{"formula": "bare AlN(10-10) surface", "case": "surface Al atom (bonded to 3 N, and to N of the adsorbate; level with the adsorbate-free surface's top heavy atom) beside reacted SiMe3(NHSiMe3) (split into C5H16NSi2 (on Al and N) and CH3 (on Al)), surface coverage 0.59 nm⁻²", "xc": "HSE06 ΔSCF on r²SCAN+rVV10 geometries", "remark": "its lab check passed, but had no case like this; its calibration, in a metal, may not carry over; other products may be lower", "BE(Al 2p3/2) relative to E_vac of the surface prior to adsorption (single-line experimental calibration) [eV]": 77.72}